DFT results

Calculations on a Ga atom (bonded to 5 O; 3.71 Å from the defect) at an O vacancy holding one H (charge -1; as H on metal; the missing O was bonded to 3 Ga; nearest metals Ga at 1.7 Å, Ga at 1.7 Å, Ga at 2.0 Å, Ga at 3.3 Å and Ga at 3.3 Å) in Ga₂O₃ in the amorphous phase with r2SCAN meta-GGA (remark: not checked against measurements; a learned potential made the glass; metals trap two of the electrons; without the cell's charged background, about 0.2 eV higher per unit of positive charge; with the core hole its sign may differ) yield an initial-state gallium 1s core-electron binding energy minus its mean value in the film without defects of 0.16 eV and an initial-state Ga 1s core-level binding energy shift relative to the same atom in the defect-free structure of 0.06 eV.

Calculations on a Ga atom (bonded to 5 O; 3.27 Å from the defect) at an O vacancy holding one H (charge -1; as H on metal; the missing O was bonded to 3 Ga; nearest metals Ga at 1.6 Å, Ga at 1.7 Å, Ga at 2.1 Å, Ga at 3.2 Å and Ga at 3.6 Å) in Ga-Zn-O in the amorphous phase (Ga:Zn at. ratio 5:1) with r2SCAN meta-GGA (remark: not checked against measurements; a learned potential made the glass; metals trap two of the electrons; without the cell's charged background, about 0.2 eV higher per unit of positive charge; with the core hole its sign may differ) yield an initial-state gallium 1s core-electron binding energy minus its mean value in the film without defects of -0.82 eV and an initial-state Ga 1s core-level binding energy shift relative to the same atom in the defect-free structure of 0.12 eV.

With r2SCAN meta-GGA, we obtain for a Ga atom (bonded to 4 O; 2.80 Å from the defect) at interstitial H (charge -1; as H on metal; nearest metals Ga at 1.7 Å, In at 2.2 Å, Ga at 2.8 Å, Zn at 2.9 Å and In at 3.0 Å) in amorphous In-Ga-Zn oxide (In:Ga:Zn = 2:3:1) (remark: not checked against measurements; a learned potential made the glass; usually not the lowest form at this charge; includes a lasting rearrangement of the glass; without the cell's charged background, about 0.2 eV higher per unit of positive charge; with the core hole its sign may differ) an initial-state gallium 1s core-electron binding energy minus its mean value in the film without defects of 0.11 eV and an initial-state Ga 1s core-level binding energy shift relative to the same atom in the defect-free structure of -0.01 eV.

Calculations on a Ga atom (bonded to 4 O; to 5 O without the defect; 3.68 Å from the defect) at interstitial H (charge -1; as H on metal; nearest metals Ga at 1.6 Å, In at 2.5 Å, Ga at 2.7 Å, Ga at 2.8 Å and In at 3.5 Å) in In-Ga-O in the amorphous phase (In:Ga at. ratio 1:2) with r2SCAN meta-GGA (remark: not checked against measurements; a learned potential made the glass; usually not the lowest form at this charge; includes a lasting rearrangement of the glass; without the cell's charged background, about 0.2 eV higher per unit of positive charge; with the core hole its sign may differ) yield an initial-state gallium 1s core-electron binding energy minus its mean value in the film without defects of 0.09 eV and an initial-state Ga 1s core-level binding energy shift relative to the same atom in the defect-free structure of -0.07 eV.

With r2SCAN meta-GGA, we obtain for a Ga atom (bonded to 4 O; 3.68 Å from the defect) at interstitial H (charge -1; as H on metal; nearest metals Ga at 1.6 Å, Ga at 2.9 Å, In at 3.4 Å, In at 3.4 Å and Ga at 3.5 Å) in amorphous In-Ga oxide (In:Ga = 1:5) (remark: not checked against measurements; a learned potential made the glass; usually not the lowest form at this charge; without the cell's charged background, about 0.2 eV higher per unit of positive charge; with the core hole its sign may differ) an initial-state gallium 1s core-electron binding energy minus its mean value in the film without defects of 0.21 eV and an initial-state Ga 1s core-level binding energy shift relative to the same atom in the defect-free structure of -0.07 eV.

With r2SCAN meta-GGA, we obtain for a Ga atom (bonded to 4 O; 3.05 Å from the defect) at an O vacancy with one H 3.9 Å away (charge -1; as H on metal; the missing O was bonded to 1 Ga and 3 Zn; the metals nearest to the vacant site are Zn at 1.5 Å, Zn at 1.6 Å, Zn at 1.8 Å, Zn at 2.0 Å and Zn at 3.3 Å) in Ga-Zn-O in the amorphous phase (Ga:Zn at. ratio 1:2) (remark: not checked against measurements; a learned potential made the glass; metals trap two of the electrons, and in HSE06 such forms are almost never as stable as charge +1; without the cell's charged background, about 0.2 eV higher per unit of positive charge; with the core hole its sign may differ) an initial-state gallium 1s core-electron binding energy minus its mean value in the film without defects of 0.23 eV and an initial-state Ga 1s core-level binding energy shift relative to the same atom in the defect-free structure of -0.17 eV.

With r2SCAN meta-GGA, we obtain for a Ga atom (bonded to 4 O; 3.22 Å from the defect) at an O vacancy (charge +2; the missing O was bonded to 2 Ga and 1 Zn; nearest metals Ga at 2.2 Å, Zn at 2.5 Å, Ga at 2.9 Å, Ga at 3.0 Å and Ga at 3.2 Å) in amorphous oxide with a metal composition of In:Ga:Zn = 1:4:1 (remark: not checked against measurements; a learned potential made the glass; includes a lasting rearrangement of the glass; without the cell's charged background, about 0.2 eV higher per unit of positive charge; with the core hole its sign may differ) an initial-state gallium 1s core-electron binding energy minus its mean value in the film without defects of 0.01 eV and an initial-state Ga 1s core-level binding energy shift relative to the same atom in the defect-free structure of 0.21 eV.

With r2SCAN meta-GGA, we obtain for a Ga atom (bonded to 4 O; to 5 O without the defect; 2.60 Å from the defect) at an O vacancy with one H 2.3 Å away (charge -1; as H on metal; the missing O was bonded to 1 In and 2 Ga; the metals nearest to the vacant site are Ga at 1.5 Å, Zn at 1.6 Å, Zn at 2.3 Å, Ga at 2.5 Å and Ga at 3.0 Å) in amorphous InGaZnO4 (remark: not checked against measurements; a learned potential made the glass; metals trap two of the electrons, and in HSE06 such forms are almost never as stable as charge +1; without the cell's charged background, about 0.2 eV higher per unit of positive charge; with the core hole its sign may differ) an initial-state gallium 1s core-electron binding energy minus its mean value in the film without defects of 0.05 eV and an initial-state Ga 1s core-level binding energy shift relative to the same atom in the defect-free structure of 0.48 eV.